First-principles data

- monoclinic HfO2, pair made of scandium substituting for hafnium and an interstitial hydrogen atom, spin state with total moment 1 μB for defect charge -1 and 0 μB for defect charge -2: DFT-HSE06 (remark: one charge is never the lowest (negative U); the pair isn't bound at some charges; such values missed their lab check) Franck–Condon relaxation energy in charge state -1 after a vertical transition from charge state -2 1.82 eV